Calculated properties

KSbI4 in C2/m; r2SCAN+D3(BJ); theoretical smallest valence-to-conduction band gap at the same k-point: 1.849 eV
ε-Bi$_2$O$_3$; HSE12; theoretical smallest valence-to-conduction band gap at the same k-point: 3.588 eV; vs measured: Bi2O3 (β, tetragonal, P-421c): band gap 2.58 eV